{"formula": "atomic Ru adsorbed on Ru(10-11)", "xc": "rev-vdW-DF2", "q_Bader(ads) [e]": -0.06, "Δφ on adsorption at 0.93 nm² per adsorbate [eV]": -0.38, "top harmonic vibrational frequency of the adsorbed species [1/cm]": 203}
{"formula": "cyclo-C(CCH)CCHCHCH adsorbed on Rh(211)", "xc": "rev-vdW-DF2", "q_Bader(ads) [e]": -0.70, "Δφ on adsorption at 1.07 nm² per adsorbate [eV]": -0.59, "top harmonic vibrational frequency of the adsorbed species [1/cm]": 3091}
{"formula": "CCHCH2CCCH2CH2CHO on Ir(211)", "xc": "rev-vdW-DF2", "q_Bader(ads) [e]": -1.01, "Δφ on adsorption at 1.09 nm² per adsorbate [eV]": -0.76, "top harmonic vibrational frequency of the adsorbed species [1/cm]": 3016}
{"formula": "(3-aminopropyl)triethoxysilane adsorbed on 4H-SiC(0001), with one OH on each top Si atom", "case": "intact molecule, surface coverage 0.56 nm^-2", "xc": "r2SCAN+rVV10", "remark": "an idealized termination", "total Bader charge summed over the adsorbate atoms, net of nuclear charge [e]": 0.12, "change in vacuum level on adsorption [eV]": -0.73}
{"formula": "NiCp adsorbed on Al/Ni-terminated NiAl(110) precovered with 3.7 I per nm²", "case": "cell cross-section 1.64 nm^2", "xc": "rev-vdW-DF2", "q_Bader(ads) [e]": -0.55, "adsorption-induced work function change [eV]": -0.06, "top harmonic vibrational frequency of the adsorbed species [1/cm]": 3146}
{"formula": "CF2 on clean Si0.5Ge0.5(100)-p(2×2) with buckled dimers", "case": "intact molecule, surface coverage 0.82 nm^-2", "xc": "r2SCAN+rVV10", "remark": "one random arrangement of the alloy", "total Bader charge summed over the adsorbate atoms, net of nuclear charge [e]": -0.93, "change in vacuum level on adsorption [eV]": 0.16}
{"formula": "SOCl2/CoSi2(111) adsorption system, bare substrate with Si-Co-Si trilayer termination", "case": "intact molecule, surface coverage 0.91 nm^-2", "xc": "r2SCAN+rVV10", "remark": "at best metastable, as a reacted form is lower in r2SCAN+rVV10", "total Bader charge summed over the adsorbate atoms, net of nuclear charge [e]": -0.35, "work function change upon adsorption [eV]": 0.31}
{"formula": "BHOH on Mo(110)", "xc": "rev-vdW-DF2", "q_Bader(ads) [e]": -0.50, "Δφ on adsorption at 1.12 nm² per adsorbate [eV]": 0.01, "top harmonic vibrational frequency of the adsorbed species [1/cm]": 3659}